DFT results

At the r2SCAN meta-GGA level, neutral Va_La in LaPd (Cmcm) (La-rich regime) shows a formation energy without structural relaxation of 3.05 eV and a change in total magnetic moment of 0.0 μ_B.